PBEsol predicts that YTiN2 [C2/m, monoclinic] has a volume of 11.5 Å³ per atom.
TM gives HgZn4Te5 [I-4m2, tetragonal] a volume of 29.1 Å³ per atom.
PET-OMAD-S (machine-learned potential) gives Ti2Ge [I4/mmm, tetragonal] a volume of 15.6 Å³ per atom.
r2SCAN gives InAlN2 [R-3m, rhombohedral] a volume of 10.4 Å³ per atom.
LDA gives Pb3Te4 [R-3m, rhombohedral] a volume of 32.0 Å³ per atom.
MACE-MPA-0 (machine-learned potential) predicts that AcHgO6I [P312, trigonal] has a volume of 16.1 Å³ per atom.
r2SCAN gives Ca2AlTaO6 [Fm-3m] a volume of 11.3 Å³ per atom.
HSE06 predicts that BaSrPdAg [Amm2, orthorhombic] (-2% biaxial strain in the (001) plane) has a volume of 31.5 Å³ per atom.